First-principles data

We ran r²SCAN+U fit to orders on rhombohedral double perovskite lanthanum nickel manganite (transition: Curie) and found that its MFA Curie temperature from a fit to different magnetic orderings is 381 K, its θCW (fit to energies of magnetic configurations) is 355 K, its spin-wave bandwidth from exchange constants fitted to magnetic orderings is 179 meV and its spin-wave stiffness D from energy mapping is 152 meV Å². Experiment gives La2NiMnO6 (double perovskite) a Curie-Weiss temperature of 274 K (ceramic, Curie-Weiss fit).
We ran r²SCAN+U fit to orders, mean field on CrWF6 (C2/m) (transition: Curie) and found that its MFA Curie temperature from a fit to different magnetic orderings is 132 K.
We ran r²SCAN+rVV10 fit to orders, mean field on Eu(PF6)Cl (R3m) (transition: Curie) and found that its MFA Curie temperature from a fit to different magnetic orderings is 9 K.
When triclinic Fe8Ge3O16 (No. 1) (transition: Curie) is calculated with r²SCAN+U fit to orders, the MFA Curie temperature from a fit to different magnetic orderings is 699 K, the θCW (fit to energies of magnetic configurations) is -280 K, the spin-wave bandwidth from exchange constants fitted to magnetic orderings is 138 meV and the spin-wave stiffness D from energy mapping is 90 meV Å².
We ran r²SCAN fit to orders on ZnMn2F6 (C2/m) (transition: Curie) and found that its MFA Curie temperature from a fit to different magnetic orderings is 71 K, its θCW (fit to energies of magnetic configurations) is -66 K, its spin-wave bandwidth from exchange constants fitted to magnetic orderings is 12 meV and its spin-wave stiffness D from energy mapping is 23 meV Å².
When KCoCrF6 (F-43m) (transition: Curie) is calculated with r²SCAN+U fit to orders, mean field, the MFA Curie temperature from a fit to different magnetic orderings is 107 K.
When zircon-type yttrium chromate(V) is calculated with r²SCAN+U fit to orders, mean field, the MFA Curie temperature from a fit to different magnetic orderings is 60 K.
When orthorhombic MnCoMgF6 (No. 65) (transition: Curie) is calculated with r²SCAN+U fit to orders, the MFA Curie temperature from a fit to different magnetic orderings is 62 K, the θCW (fit to energies of magnetic configurations) is -30 K, the spin-wave bandwidth from exchange constants fitted to magnetic orderings is 15 meV and the spin-wave stiffness D from energy mapping is 19 meV Å².
When Mn2FeCrO6 (Ibca) (transition: Curie) is calculated with r²SCAN+U fit to orders, the MFA Curie temperature from a fit to different magnetic orderings is 253 K, the θCW (fit to energies of magnetic configurations) is -108 K, the spin-wave bandwidth from exchange constants fitted to magnetic orderings is 83 meV and the spin-wave stiffness D from energy mapping is 177 meV Å².
When orthorhombic chromium(III) oxychloride (No. 59) is calculated with r²SCAN+U+rVV10 fit to orders, mean field, the MFA Curie temperature from a fit to different magnetic orderings is 127 K.
We ran r²SCAN fit to orders, mean field on rhombohedral silver chromium diselenide (No. 160) (transition: Curie) and found that its MFA Curie temperature from a fit to different magnetic orderings is 314 K.
We ran r²SCAN+U fit to orders, mean field on rhombohedral Cr4K3F12 (No. 148) (transition: Curie) and found that its MFA Curie temperature from a fit to different magnetic orderings is 273 K.
We ran r²SCAN+U fit to orders, mean field on orthorhombic VTiO4 (No. 20) and found that its MFA Curie temperature from a fit to different magnetic orderings is 81 K.
We ran r²SCAN+U fit to orders on Mn2Cr5O12 (Cc) (transition: Curie) and found that its MFA Curie temperature from a fit to different magnetic orderings is 609 K, its θCW (fit to energies of magnetic configurations) is 395 K, its spin-wave bandwidth from exchange constants fitted to magnetic orderings is 289 meV and its spin-wave stiffness D from energy mapping is 74 meV Å².
We ran r²SCAN+U fit to orders, mean field on KNiRuO4 (P-1) (transition: Curie) and found that its MFA Curie temperature from a fit to different magnetic orderings is 376 K.
We ran r²SCAN+U fit to orders, mean field on monoclinic CoNiF6 (No. 14) (transition: Curie) and found that its MFA Curie temperature from a fit to different magnetic orderings is 183 K.